Q: What does r²SCAN molecular dynamics give for the recoil ejection of N from the surface of rearranged form of bare β-Si3N4(0001) (kick 50° from the outward normal at a random open azimuth to the N atom, which has 2 N-Si bonds to the surface and is outermost, 1.50 nm² cell at 0 K, one trajectory after a recoil of 10.76 eV)?
A: The rise of the N (at 6.85 fs) is 0.52 Å, the rise of the N (at 15.08 fs) is 1.01 Å, the rise of the N (at 28.74 fs) is 1.50 Å and the rise of the N (at 53.35 fs) is 2.03 Å.